First-principles data

- Al7P3As4 (R3m): PBEsol reciprocal of the direction-averaged inverse hole effective mass 0.350 m_0, Voigt–Reuss–Hill shear modulus 42.05 GPa, E_Hill 107.0 GPa, elastic modulus C11 142.4 GPa, elastic modulus C12 50.40 GPa
- Cd2MgS2Se (I-4m2), in the MgZn2S2Se lattice: PBEsol reciprocal of the direction-averaged inverse hole effective mass 0.373 m_0
- KRbNa2ZrS3Se (Cm): LDA (remark: doubtful) reciprocal of the direction-averaged inverse hole effective mass 3.555 m_0
- KH4WNS4 (I-4): rev-vdW-DF2 (remark: doubtful) reciprocal of the direction-averaged inverse hole effective mass 2.434 m_0
- HgSnS2 (R3m): GLLB-SC reciprocal of the direction-averaged inverse hole effective mass 0.787 m_0
- monocalcium aluminate (Fd-3m): PBEsol reciprocal of the direction-averaged inverse hole effective mass 2.744 m_0, Voigt–Reuss–Hill shear modulus 50.24 GPa, E_Hill 137.2 GPa, elastic modulus C11 199.1 GPa, elastic modulus C12 156.1 GPa
- Hg2SnTeSSe (P21): r2SCAN reciprocal of the direction-averaged inverse hole effective mass 0.898 m_0
- AlK2H5 (P4/mmm): PBEsol+D3(BJ) reciprocal of the direction-averaged inverse hole effective mass 0.758 m_0
- MgPbSe2 (R3m): LDA reciprocal of the direction-averaged inverse hole effective mass 0.773 m_0
- Ba4N2HI (R-3m): r²SCAN+D3(BJ)-ATM reciprocal of the direction-averaged inverse hole effective mass 1.341 m_0
- ZnCdMgS3 (Cm): LDA reciprocal of the direction-averaged inverse hole effective mass 0.431 m_0
- Al2GaAs2Sb (Cm): rev-vdW-DF2 reciprocal of the direction-averaged inverse hole effective mass 0.138 m_0
- Sc3AgAs2Se2 (P-4m2): rMS-RPBEl reciprocal of the direction-averaged inverse hole effective mass 1.023 m_0
- ThK2GeSeS3 (Pm): PBEsol (remark: doubtful) reciprocal of the direction-averaged inverse hole effective mass 0.604 m_0
- Cd2MgSeTe2 (Imm2): r2SCAN reciprocal of the direction-averaged inverse hole effective mass 0.315 m_0
- ScHfTaO6 (P42nm): r2SCAN reciprocal of the direction-averaged inverse hole effective mass 2.076 m_0
- Ga3Al3Sb5As (P3m1): r2SCAN reciprocal of the direction-averaged inverse hole effective mass 0.153 m_0
- Ge2AsPSe2 (P-1): r²SCAN+D3(BJ) reciprocal of the direction-averaged inverse hole effective mass 0.530 m_0, highest Gamma-point phonon wavenumber of the calculated cell 351.1 cm-1, mixing energy relative to GeAsSe and GePSe in the C2/m structure 3.861 meV atom⁻¹
- SbAsO4 (I41/a): PBEsol reciprocal of the direction-averaged inverse hole effective mass 1.017 m_0
- Sc2In3Ga3N8 (P3m1): LDA reciprocal of the direction-averaged inverse hole effective mass 0.398 m_0
- Th2ZnMgN4 (Pmm2): r2SCAN reciprocal of the direction-averaged inverse hole effective mass 1.437 m_0, mixing energy relative to MgThN2 and ZnThN2 in the Pmmn structure -8.706 meV atom⁻¹
- CdCaBaSb2 (Cmc21): mBEEF reciprocal of the direction-averaged inverse hole effective mass 0.257 m_0
- CdZn3STe3 (Amm2): PBEsol reciprocal of the direction-averaged inverse hole effective mass 0.194 m_0, Voigt–Reuss–Hill shear modulus 22.24 GPa, E_Hill 58.46 GPa, highest Gamma-point phonon wavenumber of the calculated cell 271.8 cm-1, Voigt-Reuss-Hill Poisson ratio ν_VRH 0.315, vL (polycrystal) 3.846 km/s
- BAlIn2N3P (Amm2): r2SCAN (remark: doubtful) reciprocal of the direction-averaged inverse hole effective mass 0.512 m_0